DFT results

## surface reaction SiClN(C(CH3)(NCH3))(CH3)(ads) → Me-amd(ads) + SiCl(ads) on CoSi2(110) (Co/Si termination), Me-amd: N,N'-dimethylacetamidinate
rev-vdW-DF2 results
N–Si distance in the transition state, breaking bond: 2.18 Å
imaginary frequency of the transition state (magnitude, rigid slab): 131 1/cm
Q_ads^TS (Bader, net): -0.54 e
E_ZPE(TS) − E_ZPE(IS): 0.01 eV